Calculated properties

crystal	symmetry	case	functional	remark	result
amorphous In-Ga-Zn-O (In:Ga:Zn = 2:1:3)	-	Ga atom (bonded to 3 O; to 4 O without the defect; 1.34 Å from the defect) at an O vacancy with one H 3.6 Å away (charge -1; as H on metal; the missing O was bonded to 1 In, 2 Ga and 1 Zn; the metals nearest to the vacant site are Ga at 1.3 Å, In at 1.7 Å, Zn at 2.7 Å, Ga at 3.1 Å and Zn at 3.3 Å)	r²SCAN	not checked against measurements; a learned potential made the glass; metals trap two of the electrons, and in HSE06 such forms are almost never as stable as charge +1; without the cell's charged background, about 0.2 eV higher per unit of positive charge; with the core hole its sign may differ	ΔE_B(Ga 1s, initial state) with respect to the pristine-film Ga average 0.26 eV; Ga 1s binding energy shift without final-state effects, relative to the same atom in the absence of the defect 0.11 eV
hydroxyl-terminated bixbyite Y2O3(111) with 3.1 bridging OH groups per square nanometer	-	O atom (in C5H7O2; bonded to C, and to 2 Y of the surface) of reacted acetylacetone (enol) (split into C5H7O2 (on Y) and H (on O)), adsorbed at a surface density of 0.52 × 10¹⁴ per cm²	r²SCAN ΔSCF on r²SCAN+rVV10 geometries	its lab check passed, but had no case like this; other products may be lower	E_B(O 1s) (adsorbate-free surface E_vac = 0, calibrated to one experimental line) 535.75 eV; O 1s core-level shift with respect to the substrate line 2.86 eV; O 1s XPS shift due to initial-state effects, measured from the substrate's own peak 2.09 eV; final-state contribution to the O 1s core-level shift relative to the substrate peak 0.77 eV
first intermediate of Si–O bond scission in Si(OH)3-OSi(OH)3 (SiO2 cluster model) by HF in water	-	1 further explicit water, etchant at 1 mol/L, associative path; at this point: adduct	B3LYP-D4/C-PCM	-	distance between the central Si and the leaving O 1.737 Å; length of the new Si-F bond 1.719 Å; ∠(new ligand–central atom–leaving group) 176 deg
gas-phase dissociative electron attachment e⁻ + S(NEtMe)2 → S(NEtMe)⁻ + NEtMe	-	-	CCSD(T)//ωB97X-D3(BJ)	not checked against measurements	0 K thermochemical limit for the reaction 0.79 eV
Ga_i near the a-HfO2/a-In3GaZn2O8 interface	-	0.0 Å into the amorphous In3GaZn2O8 from interface 2, bonded to 4 O at charge +3, bonded to 1 Ga + 3 O at charge +1	r²SCAN	one site in one model; one charge is only metastable; the glass itself may hold the carrier; includes a wider rearrangement of the stack; not converged with the cell's size; the same calculation in HSE06 missed its lab check	thermodynamic transition level ε(+2/+1) relative to the valence band maximum of amorphous In3GaZn2O8 1.40 eV
F-covered α-cristobalite SiO2(101) (4.9 F atoms/nm²)	-	recoil ejection of F from the surface, F recoil at polar 50° from the outward normal, random open azimuth, F outermost with 1 F-Si bond to the surface, 1.63 nm² slab cell, 0 K	r²SCAN+rVV10 on r²SCAN geometries	not checked against measurements	energy required to fully detach neutral F without re-optimisation of any atomic positions 7.10 eV
vapor-phase conversion of ZrH3Cl and AlH3 into ZrH4 and AlH2Cl by exchange of ligands	-	-	r²SCAN-D4//ωB97X-D3(BJ)	not checked against measurements	ΔH_rxn at 298 K 63.4 kJ/mol
reaction Co(iPr-dad)2* → Co(iPr-dad)* + iPr-dad* on Co/Si-terminated CoSi(100) precovered with 3.8 I per nm²	-	1.56 nm² cell, iPr-dad: 1,4-diisopropyl-1,4-diazabutadiene	optB88-vdW//rev-vdW-DF2	the same calculation in rev-vdW-DF2 missed its lab check on clean surfaces' barriers; the barrier may be too high, as the path starts above the reactants' lowest state; the search may have missed a lower arrangement of the layer; a lower path may have been missed; DFT didn't follow the whole path	forward activation barrier from the adsorbed reactant 1.60 eV
HfZrO4	Pc	Mg on Hf's site next to a vacancy of O, on the O site with 2 Hf + 1 Zr neighbours at a mean 2.11 Å, net spin 0 μB at charge 0 and 1 μB at charge -1	HSE	the host also self-traps holes; such values missed their lab check	emission bandwidth at 0 K for hole capture by a center of charge -1 0.52 eV
solid Hf(C16H34N2O2)2 (C16H34N2O2 has SMILES CN(CCN(C)CC([O-])C(C)(C)C)CC([O-])C(C)(C)C)	-	disordered molecular solid treated as ordered, P-1 symmetry, primitive cell of 2 formula units, packing assumed from the corresponding zirconium compound	r²SCAN-D4//rev-vdW-DF2	the same calculation in rev-vdW-DF2 missed its lab check on differences between like compounds	static sublimation energy without vibrational contributions 138.8 kJ/mol; molar enthalpy of sublimation at T = 298 K, taken as the electronic sublimation energy minus 2RT 133.8 kJ/mol; D4 vdW part of the vibrationless sublimation energy 104.8 kJ/mol
an S vacancy near the interface of amorphous HfO2 on monolayer MoS2	-	1.5 Å into the monolayer MoS2 from interface 1, at a site bonded to 3 Mo	HSE06+D3(BJ)	one site in one model; a broken-symmetry spin state; this method missed its lab check	one third of the trace of the 95Mo hyperfine tensor A, atom with the most spin, charge state -1 38.5 MHz
polar orthorhombic HfO2 (space group 29) with cation-site Nd at 6.25% and compensating O vacancies on 1.56% of the O sublattice	-	0% biaxial strain relative to the polar phase's (111) plane, lowest-energy orientation for this phase, one Hf30Nd2O63 SQS cell	r²SCAN	not checked against measurements	min(a_pc, b_pc, c_pc) 5.057 Å; b_pc (a_pc ≤ b_pc ≤ c_pc) 5.104 Å; largest of the three pseudocubic cell lengths 5.270 Å
gaseous GaF3(CO)	-	name: carbonyltrifluorogallium	binary-encounter-Bethe (BEB) theory on Hartree-Fock orbitals with an ωB97M-V threshold	this method missed its lab check; its ionization threshold is unsure	σ_max (total electron-impact ionization) 7.78 Å²
fluorine-on-oxygen substitutional defect in amorphous indium-gallium-zinc oxide (In:Ga:Zn molar ratio of 2:3:1)	-	O site, originally CN = 3 with r(O–Ga) = 1.84, 1.87 Å and r(O–In) = 2.07 Å	r²SCAN	a learned potential made the glass; not checked against measurements; one site in one model	Fermi level, counted upwards from the conduction band minimum, at which the ion takes two electrons and parts into a neutral O vacancy and a distant ion (charge +1) 0.30 eV
substitutional fluorine impurity (F_O) in an amorphous oxide of In and Ga in the atomic ratio 2:1	-	site mean	r²SCAN	a learned potential made the glass; not checked against measurements; a lower hop is often missed; one hop doesn't show how mobile it is; the sites that gave a value needn't be typical	lowest single-jump migration energy of F (charge +1) 1.42 eV
zinc-blende InP	F-43m	P_In defect, charge +1, Td symmetry, atom: the defect's P, with 4 P as neighbours	r²SCAN	the structure changed as it relaxed; the cell may be too small	Einstein frequency along the stiffest axis (all other atoms fixed) 265 1/cm; Einstein wavenumber along the intermediate principal axis (all other atoms fixed) 264 1/cm; single-atom vibrational frequency in the softest direction with all other atoms frozen 263 1/cm
4H-SiC	-	As_Si-Si_C associate, 4H polytype, -1 charge state, C site with 4 Si neighbors at 1.88–1.90 Å and Si site with 4 C neighbors at 1.88–1.89 Å	r²SCAN	such values missed their lab check; the frozen core may make Si's shifts 10 to 20% too large	initial-state shift in Si 2p core-electron binding energy (ΔCEBE) from its perfect-crystal value, for a single atom 1.1 Å from the defect center -2.41 eV; mean initial-state Si 2p binding energy shift of 3 atoms at 2.8 Å from the defect centre, relative to the pristine crystal -0.75 eV; silicon 2p initial-state core-level shift (CLS) in binding energy with respect to the pristine crystal, for the one atom with the lower value among 2 inequivalent types 3.2 Å from the center of the defect -0.50 eV; initial-state Si 2p core-level binding energy shift relative to the pristine crystal for an atom 3.2 Å from the defect center (higher value of 2 inequivalent site types at that distance) -0.42 eV; mean Si 2p BE shift vs. defect-free bulk in the initial-state approximation (2 atoms 3.6 Å from the defect centre, lower-valued of 2 groups at this distance) -0.41 eV; initial-state Si 2p core-level binding energy shift relative to the pristine crystal for an atom 3.6 Å from the defect center (higher value of 2 inequivalent site types at that distance) -0.34 eV
non-crystalline In-Ga oxide of metal composition In:Ga = 1:1	-	O atom (bonded to 2 In and 2 Ga; 3.22 Å from the defect) at interstitial H (charge -1; as a hydroxyl; nearest metals Ga at 2.4 Å, In at 2.7 Å, In at 2.8 Å, Ga at 3.0 Å and Ga at 3.1 Å)	r²SCAN	not checked against measurements; a learned potential made the glass; it may ionize in a larger cell; metals trap two of the electrons, and in HSE06 such forms are almost never as stable as charge +1; without the cell's charged background, about 0.2 eV higher per unit of positive charge; with the core hole its sign may differ	ΔE_B(O 1s, initial state) with respect to the pristine-film O average 0.17 eV; O 1s binding energy shift without final-state effects, relative to the same atom in the absence of the defect 0.06 eV
non-crystalline In-Ga oxide of metal composition In:Ga = 1:2	-	O atom (neighbours Ga at 1.81 Å (which has 4 O), In at 2.08 Å (5 O), In at 2.26 Å (5 O); 2.54 Å from the defect) at an O vacancy (charge 0; the missing O was bonded to 2 In and 1 Ga; nearest metals Ga at 1.5 Å, In at 1.8 Å, In at 2.3 Å, Ga at 3.4 Å and Ga at 3.4 Å), spectral broadening 1 eV, measured ZnO peak used as the energy calibration standard	r²SCAN with half a core hole	not checked against measurements; a learned potential made the glass	O K-edge absorption intensity at the top of peak 1 of 5 (as a cross section) 0.63 Mb; O K-edge XAS peak cross-section (peak 2 of 5) 1.08 Mb; oxygen K-edge X-ray absorption cross section at peak 3 of 5 0.89 Mb; maximum cross-section of the 4th of 5 peaks in the O K-edge absorption spectrum 0.66 Mb; maximum cross-section of the 5th of 5 peaks in the O K-edge absorption spectrum 0.63 Mb
InAlP2 (P-4m2) with 3.12% of the P sites occupied by Ge (6.8×10²⁰ cm⁻³)	-	ordered alloy, neutral dopants in a periodic supercell, undoped r2SCAN lattice parameters, without SOC	r²SCAN	not checked against measurements	energy shift of the lowest minority-spin split CBM level relative to the undoped host 0.005 eV; minority-spin CB edge spectral weight in the lowest split component 49 %; change in energy with doping of the next-to-lowest level split from the bottom of the conduction band, for minority spin 0.045 eV; 2nd-lowest E_c sublevel spectral weight (minority spin) 49 %
RuCp2 adsorbed on bare C54-TiSi2(001)	-	undissociated, 0.64 molecules/nm²	r²SCAN+rVV10	partly dissociated, with a bond stretched by over 18%; the thin slab distorts; the surface is metastable, as it has a lower form; a bond of the surface opens	closest bonding distance of adsorbate C to surface Si 1.97 Å; largest change in d(C–C) from the free to the adsorbed molecule 0.103 Å
monoclinic ZrO2(010) sandwiched between TiN(001) electrodes with an excess of 5.5 O atoms/nm²	-	Ti atom (bonded to 5 N at 1.98 to 2.47 Å, 1 O at 2.02 Å and 1 F at 2.05 Å; bonded to the added F; 0.3 Å outside the electrode's outer plane) at interstitial F (2.1 Å into the monoclinic ZrO2(010) from the electrode's outer plane) in a stack	PBEsol ΔSCF on r²SCAN geometries	atoms' shifts narrowly missed their lab check; one small model of the interface; includes a wider rearrangement of the stack	change in the same atom's Ti 2p binding energy on introducing the defect 0.28 eV; initial-state part of the defect-induced Ti 2p BE shift (same atom, with vs. without the defect) 0.31 eV; Ti 2p ΔBE, final-state part (with defect minus without, same atom) -0.03 eV
hafnon (HfSiO4)	-	P_Si-V_Hf associate, charge 0, spin 1/2, about C1 symmetry, nucleus: O with 1 Si at 1.70 Å and 1 Hf at 2.36 Å, with the most spin	HSE	this charge is never the stable one	¹⁷O hyperfine coupling (A_xx + A_yy + A_zz)/3 -39.7 MHz; ¹⁷O anisotropic hfi parameter (A∥ − a)/2 -131 MHz; eQV_zz/h at the ¹⁷O nucleus -14.8 MHz; η_Q 0.36; net unpaired spin inside the atomic Voronoi polyhedron 0.888 electrons; atomic s spin population ρ_s (PAW sphere) 0.011 electrons
non-crystalline Ga-Zn oxide of metal composition Ga:Zn = 1:1	-	O atom (bonded to 1 Ga and 3 Zn; 3.20 Å from the defect) at an O vacancy (charge +2; the missing O was bonded to 2 Ga and 2 Zn; nearest metals Ga at 2.2 Å, Zn at 2.4 Å, Zn at 2.5 Å, Ga at 2.6 Å and Ga at 3.2 Å)	LAK on r²SCAN geometries	such values missed their lab check; a learned potential made the glass	¹⁷O quadrupole coupling C_Q (eQV_zz/h) 2.28 MHz
(Mg,Ta)-codoped Hf0.5Zr0.5O2 in the non-polar Pbcn phase, with Mg on 3.12% and Ta on 6.25% of cation sites	-	unstressed, disorder represented by a single Zr15Hf14Ta2MgO64 quasirandom cell	r²SCAN+rVV10	not checked against measurements	calculated bandgap (counting any defect levels) 4.7 eV
β2(2×4) GaAs (001) slab with an otherwise bare surface	-	reaction PH3(g) + CH3* → PH2* + CH4(g) (exchange with a surface group; the molecule's H atom bonds to the surface group's C atom, and the rest of the molecule stays on the surface) at a surface Ga atom at the trench's edge, adjacent As-H group, surface supercell of 2.55 nm²	ωB97M-V//r²SCAN+rVV10	not checked against measurements	activation barrier relative to the adsorbed state 1.59 eV; energy of the transition state above the separated reactants 0.80 eV; reverse barrier height with respect to the products in their adsorbed state 1.20 eV
monoclinic HfO2	-	Sr_Hf-W_Hf associate, charge +1, spin 1/2, about C1 symmetry, nucleus: Hf with 7 O at 2.04 to 2.27 Å, 3.89 Å from the atom with the most spin	DD-PBE0 on HSE06 geometries	this charge is never the stable one	net unpaired spin inside the atomic Voronoi polyhedron 0.006 electrons
OH adsorbed on Si-terminated IrSi(011) (axes b < a < c) precovered with 5.1 OH per nm²	-	simulation cell of 1.57 nm² in the surface plane	rev-vdW-DF2	this method missed its lab check on clean surfaces; the layer rearranges into a higher form than its reference, and a lower one may exist	ΔE_f [H2O(g)/H2(g) reference] -0.07 eV; ΔΔE_ads vs. clean surface (positive = weaker binding) 1.18 eV
Si0.5Ge0.5(100) with every dimer's Si capped by OH and its Ge by H, the OH groups on alternate sides of the row	-	band of the Si-O stretch of OH bonded to Si (mixed with the bend of OH bonded to Si; motion of the slab's own bonds; the lower in wavenumber of 2 such; 3 modes per cell) at the reacting site before the step O-H* + MoO2Cl2 → O-MoO2Cl* + HCl, lateral cell size 1.2 nm²	rev-vdW-DF2	not checked against measurements; one random arrangement of the alloy	infrared intensity I_⊥ (per cell, field perpendicular to the surface plane) 200 km/mol
Pd migration along the Ti-terminated Ir(111)/TiN(111) coincidence interface	-	periodic interface cell with 16:13 surface cells, 13.9° between the lattices, TiN strain 0.8% × 0.8%	r²SCAN	this method missed its lab check; an idealized interface; metastable, as the host can rebuild around the defect	solute segregation energy from the preferred site in bulk iridium (negative for binding) -0.25 eV
trigonal HfS2	P-3m1	cleavage on the (10-10) plane, 1T polytype, split across a 1.05 Å interplanar gap, sulfur exposed on both sides	r²SCAN+rVV10	-	unrelaxed separation energy at an opening displacement of 0.15 Å 0.075 J/m²; unrelaxed separation energy at an opening displacement of 0.3 Å 0.254 J/m²; unrelaxed separation energy at an opening displacement of 0.45 Å 0.483 J/m²; unrelaxed separation energy at an opening displacement of 0.53 Å 0.612 J/m²; unrelaxed separation energy at an opening displacement of 0.6 Å 0.725 J/m²; unrelaxed separation energy at an opening displacement of 0.8 Å 1.033 J/m²
the gas-phase protolysis Nb(CH3)3Cl2 + CH3OH → Nb(CH3O)(CH3)3Cl + HCl	-	-	CCSD(T)//ωB97X-D3(BJ)	the same calculation in ωB97M-V missed its lab check on activation energies; its basis overbinds saddles with such heavy atoms, so the barrier is probably too low	activation enthalpy at 298 K relative to the separated reactants on the singlet surface 15.9 kJ/mol